Simulation summary

Q: What does PBE give for Cl_O in O3-sodium cobalt oxide (space group #166) (12.5% Cl) (remark: doubtful: the run may have ended in a false, metastable or unconverged electronic or spin state)?
A: The total magnetization of the cell is 11 μ_B and the largest single-site spin moment (m_max) is 2.638 μ_B.

Task: estimate the optB88-vdW result for a neutral C vacancy (site 1 of 2) in graphite (C) (space group P63/mmc) (36-atom cell) (remark: doubtful: the moment doesn't fit the electron count, so bands are partly filled on this k-mesh).
Answer: total magnetization of the cell 0.752 μ_B and largest single-site spin moment (m_max) 0.199 μ_B

Task: estimate the PBEsol+D3(BJ) result for Cs_Ba (site 2 of 3) in Ba3Si4 (space group #136) (1 in 12) (remark: doubtful).
Answer: total magnetization of the cell 0.336 μ_B and largest single-site spin moment (m_max) 0.042 μ_B

Task: estimate the r2SCAN+rVV10 result for a neutral Pt vacancy in L12 MnPt3 (space group Pm-3m) (32-atom cell) (remark: doubtful).
Answer: total magnetization of the cell 35.95 μ_B

Q: What does LDA give for a neutral Sc vacancy in Sc2InN3 (space group I4/mmm) (30-atom cell) (remark: doubtful: the moment doesn't fit the electron count, so bands are partly filled on this k-mesh)?
A: The total magnetization of the cell is 1.938 μ_B and the largest single-site spin moment (m_max) is 0.222 μ_B.

Task: estimate the r2SCAN result for Hf substituting for Nb in double perovskite Ba2ScNbO6 (space group Fm-3m) (1 in 4) (remark: doubtful).
Answer: total magnetization of the cell 0.332 μ_B and largest single-site spin moment (m_max) 0.028 μ_B

Q: What does PBE+D3(BJ) give for Ge substituting for N (site 1 of 2) in beta-Si3N4 (space group P63/m) (1 in 16) (remark: doubtful)?
A: The total magnetization of the cell is 0.500 μ_B and the largest single-site spin moment (m_max) is 0.159 μ_B.

Task: estimate the LDA result for V_Cs^{0} in elpasolite cesium sodium yttrium fluoride (30-atom cell).
Answer: total magnetization of the cell 0.997 μ_B and largest single-site spin moment (m_max) 0.086 μ_B